Simulation summary

We ran DFT (PBEsol) on Br₆Cs₂Se (Fm-3m) ((001) plane strained biaxially by -1%) (remark: without LO-TO splitting) and found that its highest Γ-point phonon frequency is 218 cm^-1.
We ran DFT (r2SCAN) on Ba₂NbO₆Sc (P4/mmm) and found that its lattice constant a is 4.116 Å, its c-axis length is 8.305 Å, its ρ_calc is 6.001 g/cm^3 and its average nearest-neighbor distance is 2.173 Å.
We ran DFT (PBE) on ordered K₀.₅Li₀.₅HO (Amm2) and found that its volume is 12.8 Å³ per atom.
We ran PBE+D3(BJ) on SnVS4 (P-3m1) and found that its magnetic moment is 0.11 μ_B/atom.
When HfMgZr₂ (Pmm2) (8 GPa) is calculated with DFT (PBEsol), the density of states within about 0.2 eV of the Fermi energy is 1.037 states/eV per atom and the average vF is 2.239 10⁵ m/s.
We ran GW (G0W0 from PBE) on 2H-SiC (P63mc) (+3.38% shear strain between [0001] and [1-100]) and found that its calculated VBM–CBM gap is 3.04 eV. As measured, unstrained SiC (2H, P63mc) has a band gap of 3.2 eV.
When AsGePZn (P3m1) is calculated with MACE-MPA-0 (machine-learned potential), the bulk modulus is 65 GPa.
When 2H-Se₂W ((0001) plane strained biaxially by -1%) is calculated with PET-OMat-S+D3(BJ) (machine-learned potential), the energy difference ΔE with respect to the unstrained lattice is 2.811 meV/atom and the ⟨σ∥⟩ (tension positive) is -2.298 GPa.
We ran DFT (PBEsol) on a two-dimensional structure of GaTe (isotropic in-plane strain of +2.4%) and found that its energy difference ΔE with respect to the unstrained lattice is 8.710 meV/atom and its average in-plane stress (tensile positive) is 1.631 N/m.
When Al3NPAs (P3m1) (+2.4% uniaxial strain along [0001]) is calculated with PET-OMat-S+D3(BJ) (machine-learned potential), the energy difference ΔE with respect to the unstrained lattice is 5.461 meV/atom and the σ (uniaxial, tension positive) is 4.165 GPa.
We ran DFT (r2SCAN) on NbOSe (Cmmm) and found that its density of states within about 0.2 eV of the Fermi energy is 0.484 states/eV per atom.
When FeCo2Pt2 (I4/mmm) (on the lattice of FeCo2Ni2) is calculated with DFT (PBEsol), the density of states within about 0.2 eV of the Fermi energy is 1.569 states/eV per atom, the spin polarisation in the vicinity of the Fermi level is 2.17 % and the largest on-site spin moment is 1.734 μ_B.
We ran DFT (PBEsol) on Al₅Co₃ (Pm) ((001) plane strained biaxially by +1%) and found that its longest Al–X distance (X = first-shell neighbor) is 2.866 Å and its strain component in the direction normal to (001) is -0.649 %.
We ran PET-OMAD-S (machine-learned potential) on GaAl2As2P (P3m1) and found that its bulk modulus is 71 GPa.
We ran DFT (PBEsol) on CoMnSb (I-4m2) (remark: not the ground state) and found that its formation enthalpy is -0.02 eV per atom.
We ran DFT (PBE) on I₆Na₂PbSn (P4/m) and found that its formation enthalpy is -0.86 eV per atom.